{"formula": "ThCl4", "sg": "I41/amd", "case": "(110) surface, 17.9 Å film", "xc": "r2SCAN", "electron affinity [eV]": 4.46}
{"formula": "β-Si3N4 (0001) surface", "sg": "P63/m", "case": "5.9 Å film", "xc": "PBEsol", "electron affinity [eV]": 3.75, "measured": "Si3N4 (amorphous): electron affinity 2 eV"}
{"formula": "wurtzite AlP (10-10) surface", "sg": "P63mc", "case": "6.7 Å film", "xc": "PBEsol", "electron affinity [eV]": 4.06}
{"formula": "InI", "case": "(010) film, about 12 Å thick, with K for the outermost In", "xc": "r2SCAN", "electron affinity [eV]": 1.83}